We ran r2SCAN ΔSCF on the nearest metal to an H on metal at interstitial H (charge -1) in amorphous indium gallium oxide with an atomic In:Ga ratio of 3:1 (remark: not checked against measurements; a learned potential made the glass; some sites aren't minima in HSE06; some sites include a lasting rearrangement of the glass; most sites probably have a lower form) and found that its 1σ spread of the In 3d core-level binding-energy shift over 13 sites where that atom is In is 0.23 eV.

When a metal with a share of the trapped electrons at interstitial H (charge -1; with two electrons trapped on metals) in amorphous InGaZnO4 cooled from the melt at 270 K/ps is calculated with r2SCAN ΔSCF (remark: not checked against measurements; a learned potential made the glass; some sites may ionize in a larger cell; some sites aren't minima in HSE06; some sites include a lasting rearrangement of the glass; most sites are probably less stable than at charge +1), the 1σ spread of the In 3d core-level binding-energy shift over 35 sites where that atom is In is 0.26 eV.

We ran HSE06 ΔSCF on r2SCAN geometries on the metal atom (of those within 4 Å) whose 1s level changes most at interstitial H (charge +1) in amorphous In2O3 (remark: not checked against measurements; a learned potential made the glass; some sites aren't minima in HSE06; some sites include a lasting rearrangement of the glass) and found that its 1σ spread of the In 3d core-level binding-energy shift over 16 sites where that atom is In is 0.28 eV.

We ran LAK ΔSCF on r2SCAN geometries on a metal with a share of the trapped electrons at interstitial H (charge -1; with two electrons trapped on metals) in amorphous In-Ga-Zn-O (In:Ga:Zn = 3:1:1) (remark: not checked against measurements; a learned potential made the glass; most sites may ionize in a larger cell; most sites include a lasting rearrangement of the glass; most sites are probably less stable than at charge +1) and found that its 1σ spread of the In 3d core-level binding-energy shift over 17 sites where that atom is In is 0.26 eV.

We ran r2SCAN ΔSCF on a metal with a share of the trapped electrons at interstitial H (charge -1; with two electrons trapped on metals) in amorphous indium zinc oxide with an atomic In:Zn ratio of 1:5 (remark: not checked against measurements; a learned potential made the glass; most sites may ionize in a larger cell; some sites include a lasting rearrangement of the glass; most sites are probably less stable than at charge +1) and found that its 1σ spread of the In 3d core-level binding-energy shift over 5 sites where that atom is In is 0.24 eV and its 1σ spread of the Zn 2p core-level binding-energy shift over 10 sites where that atom is Zn is 0.27 eV.

When a metal with a share of the trapped electrons at interstitial H (charge -1; with two electrons trapped on metals) in amorphous indium zinc oxide with an atomic In:Zn ratio of 5:1 is calculated with HSE06 ΔSCF on r2SCAN geometries (remark: not checked against measurements; a learned potential made the glass; most sites may ionize in a larger cell; most sites include a lasting rearrangement of the glass; most sites are probably less stable than at charge +1), the 1σ spread of the In 3d core-level binding-energy shift over 13 sites where that atom is In is 0.23 eV.

We ran HSE06 ΔSCF on r2SCAN geometries on a metal with a share of the trapped electrons at an O vacancy holding one H (charge -1; with two electrons trapped on metals) in amorphous indium gallium oxide with an atomic In:Ga ratio of 2:1 (remark: not checked against measurements; a learned potential made the glass; some sites may ionize in a larger cell; most sites are probably less stable than at charge +1) and found that its 1σ spread of the In 3d core-level binding-energy shift over 5 sites where that atom is In is 0.24 eV.

When the nearest metal to an H on metal at interstitial H (charge -1) in amorphous In-Ga-Zn-O (In:Ga:Zn = 5:1:6) is calculated with LAK ΔSCF on r2SCAN geometries (remark: not checked against measurements; a learned potential made the glass; some sites include a lasting rearrangement of the glass; most sites probably have a lower form), the 1σ spread of the In 3d core-level binding-energy shift over 6 sites where that atom is In is 0.26 eV and the 1σ spread of the Zn 2p core-level binding-energy shift over 9 sites where that atom is Zn is 0.13 eV.

When the metal atom (of those within 4 Å) whose 1s level changes most at an O vacancy (charge +2) in amorphous In-Ga-Zn oxide (In:Ga:Zn = 2:1:3) is calculated with r2SCAN ΔSCF (remark: not checked against measurements; a learned potential made the glass), the 1σ spread of the In 3d core-level binding-energy shift over 4 sites where that atom is In is 0.28 eV.

When the metal atom (of those within 4 Å) whose 1s level changes most at an O vacancy (charge +2) in amorphous In-Ga-Zn-O (In:Ga:Zn = 3:1:2) is calculated with LAK ΔSCF on r2SCAN geometries (remark: not checked against measurements; a learned potential made the glass; some sites include a lasting rearrangement of the glass), the 1σ spread of the In 3d core-level binding-energy shift over 12 sites where that atom is In is 0.23 eV and the 1σ spread of the Zn 2p core-level binding-energy shift over 9 sites where that atom is Zn is 0.17 eV.

When the nearest metal to an H on metal at an O vacancy holding one H (charge -1; with two electrons trapped on metals) in amorphous In-Ga-Zn oxide (In:Ga:Zn = 4:2:3) is calculated with LAK ΔSCF on r2SCAN geometries (remark: not checked against measurements; a learned potential made the glass; most sites may ionize in a larger cell; some sites include a lasting rearrangement of the glass; most sites are probably less stable than at charge +1), the 1σ spread of the In 3d core-level binding-energy shift over 5 sites where that atom is In is 0.31 eV.

When the metal atom (of those within 4 Å) whose 1s level changes most at interstitial H (charge +1) in amorphous In-Ga-Zn oxide (In:Ga:Zn = 2:1:1) is calculated with LAK ΔSCF on r2SCAN geometries (remark: not checked against measurements; a learned potential made the glass; some sites include a lasting rearrangement of the glass), the 1σ spread of the In 3d core-level binding-energy shift over 17 sites where that atom is In is 0.32 eV.

When a metal with a share of the trapped electrons at an O vacancy holding one H (charge -1; with two electrons trapped on metals) in amorphous In-Ga-Zn-O (In:Ga:Zn = 1:4:1) is calculated with HSE06 ΔSCF on r2SCAN geometries (remark: not checked against measurements; a learned potential made the glass; some sites include a lasting rearrangement of the glass; most sites are probably less stable than at charge +1), the 1σ spread of the In 3d core-level binding-energy shift over 4 sites where that atom is In is 0.39 eV.

When a metal with a share of the trapped electrons at interstitial H (charge -1; with two electrons trapped on metals) in amorphous indium gallium oxide with an atomic In:Ga ratio of 1:1 is calculated with LAK ΔSCF on r2SCAN geometries (remark: not checked against measurements; a learned potential made the glass; some sites may ionize in a larger cell; some sites aren't minima in HSE06; most sites include a lasting rearrangement of the glass; most sites are probably less stable than at charge +1), the 1σ spread of the In 3d core-level binding-energy shift over 23 sites where that atom is In is 0.22 eV.

When the nearest metal to an H on metal at an O vacancy holding one H (charge -1; with two electrons trapped on metals) in amorphous In-Ga-Zn-O (In:Ga:Zn = 2:1:2) is calculated with LAK ΔSCF on r2SCAN geometries (remark: not checked against measurements; a learned potential made the glass; most sites may ionize in a larger cell; some sites aren't minima in HSE06; some sites include a lasting rearrangement of the glass; most sites are probably less stable than at charge +1), the 1σ spread of the In 3d core-level binding-energy shift over 5 sites where that atom is In is 0.19 eV.

We ran LAK ΔSCF on r2SCAN geometries on a metal with a share of the trapped electrons at an O vacancy holding one H (charge -1; with two electrons trapped on metals) in amorphous In-Ga-Zn-O (In:Ga:Zn = 1:3:2) (remark: not checked against measurements; a learned potential made the glass; some sites may ionize in a larger cell; some sites include a lasting rearrangement of the glass; most sites are probably less stable than at charge +1) and found that its 1σ spread of the In 3d core-level binding-energy shift over 10 sites where that atom is In is 0.27 eV.

We ran r2SCAN ΔSCF on a metal with a share of the trapped electrons at an O vacancy holding one H (charge -1; with two electrons trapped on metals) in amorphous In-Ga-Zn-O (In:Ga:Zn = 10:1:1) (remark: not checked against measurements; a learned potential made the glass; most sites may ionize in a larger cell; some sites include a lasting rearrangement of the glass; most sites are probably less stable than at charge +1) and found that its 1σ spread of the In 3d core-level binding-energy shift over 11 sites where that atom is In is 0.29 eV.

When a metal with a share of the trapped electrons at interstitial H (charge -1; with two electrons trapped on metals) in amorphous In-Zn oxide (In:Zn = 2:1) is calculated with LAK ΔSCF on r2SCAN geometries (remark: not checked against measurements; a learned potential made the glass; most sites may ionize in a larger cell; some sites aren't minima in HSE06; most sites include a lasting rearrangement of the glass; most sites are probably less stable than at charge +1), the 1σ spread of the In 3d core-level binding-energy shift over 13 sites where that atom is In is 0.22 eV.

We ran r2SCAN ΔSCF on a metal with a share of the trapped electrons at interstitial H (charge -1; with two electrons trapped on metals) in amorphous indium zinc oxide with an atomic In:Zn ratio of 1:2 (remark: not checked against measurements; a learned potential made the glass; most sites may ionize in a larger cell; some sites include a lasting rearrangement of the glass; most sites are probably less stable than at charge +1) and found that its 1σ spread of the In 3d core-level binding-energy shift over 9 sites where that atom is In is 0.27 eV.

We ran r2SCAN ΔSCF on a metal with a share of the trapped electrons at an O vacancy holding one H (charge -1; with two electrons trapped on metals) in amorphous In-Ga-Zn-O (In:Ga:Zn = 1:1:2) (remark: not checked against measurements; a learned potential made the glass; most sites may ionize in a larger cell; most sites include a lasting rearrangement of the glass; most sites are probably less stable than at charge +1) and found that its 1σ spread of the In 3d core-level binding-energy shift over 14 sites where that atom is In is 0.25 eV.